Task: estimate the optB88-vdW result for TiAg3 [P6_3/mmc, no. 194] ((0001) plane strained biaxially by +2%).
Answer: magnetic moment per atom 0.27 μB/atom

Q: What does HSE06 hybrid DFT give for MnRh2Ga [Fm-3m, no. 225]?
A: The magnetic moment per atom is 1.19 μB/atom.

Q: What does HSE06 hybrid DFT give for MnIrCoGe [F-43m, no. 216] (pressurized to 12 GPa)?
A: The magnetic moment per atom is 1.27 μB/atom.

Q: What does DFT (PBEsol) give for VPbO2 [R-3m, no. 166] (uniaxial strain ∥ [1-100]: +1%)?
A: The magnetic moment per atom is 0.43 μB/atom.

Q: What does DFT (PBEsol) give for SrErIr4 [F-43m]?
A: The magnetic moment per atom is 0.48 μB/atom.

Task: estimate the r2SCAN meta-GGA result for Mg2Ti3Ag [P4/mmm] (remark: doubtful).
Answer: magnetic moment per atom 0.23 μB/atom

Task: estimate the PBEsol+SOC result for CuAuMnGeSe4 [I-4, no. 82].
Answer: magnetic moment per atom 0.61 μB/atom

Task: estimate the r2SCAN meta-GGA result for FePdPt2 [P4/mmm, no. 123].
Answer: magnetic moment per atom 1.16 μB/atom